Computed values

* monoclinic Cs₂Y₂W₃O₁₃ in #15: r²SCAN V/N 19.5 Å³ per atom